AM05 run on hafnium diselenide (Fddd) finished: calculated energy band gap = 0.3 eV [experiment: HfSe2 (P-3m1): band gap = 1.13 eV (n-type)]
r2SCAN+SOC run on ordered Sc0.4Ga0.6N (Imm2), constrained to the Sc2Al3N5 lattice finished: calculated energy band gap = 2.9 eV
HSE06 run on LaCoC2 (Amm2) finished: calculated energy band gap = 0.0 eV
HSE06 run on Co2ZnMnSe4 (P-42m) (remark: doubtful) finished: calculated energy band gap = 1.4 eV
B1WC run on AlZnBS4 (I-4) finished: calculated energy band gap = 4.0 eV
HSE06 run on Au2CaGeS2Se2 (C2) finished: calculated energy band gap = 2.0 eV
N12-SX run on SrHOI (P63mc), biaxial ε∥ = -3%, (0001) plane finished: calculated energy band gap = 4.5 eV
r2SCAN run on SnZn2Ba (R-3m) finished: calculated energy band gap = 0.0 eV
HSE06 run on Ag2S3Mo3O16 (C2) finished: calculated energy band gap = 3.3 eV
HSE06+D3(BJ) run on HgHI (P1) finished: calculated energy band gap = 2.7 eV
MS1 run on VTaCN (P63mc) finished: calculated energy band gap = 0.0 eV
r2SCAN run on BiLi2KS4 (I-42m) finished: calculated energy band gap = 1.3 eV
HSE12s run on TaSi (I41md) finished: calculated energy band gap = 0.0 eV
LDA run on VSnTa2S8 (Pmm2) finished: calculated energy band gap = 0.0 eV
DD-PBE0 run on RhClIBr (C2) finished: calculated energy band gap = 2.4 eV
PBEsol run on GaSc2YC (P4/mmm) finished: calculated energy band gap = 0.0 eV
HSE06 run on NbAsS (Immm), +3% uniaxial strain along [001], other dimensions held finished: calculated energy band gap = 0.0 eV
HSEsol run on CoNbTi4 (P4/mmm) finished: calculated energy band gap = 0.0 eV
MN15 run on CuAu-ordered Ga0.5Al0.5N (P-4m2) finished: calculated energy band gap = 6.0 eV
HSE12s run on AlCu2BSe4 (I-4) finished: calculated energy band gap = 2.8 eV
HSE06 run on BeAgAuSiS4 (I-4) finished: calculated energy band gap = 2.8 eV
M06 run on Ca5Se4Te (I4/m), -3% biaxial strain in the (001) plane finished: calculated energy band gap = 3.6 eV
LDA run on AgPF4 (P4/mmm) finished: calculated energy band gap = 1.2 eV
PBEsol+D3(BJ) run on B3PAsSb (P3m1), ε_[0001] = +0.8%, uniaxial finished: calculated energy band gap = 0.4 eV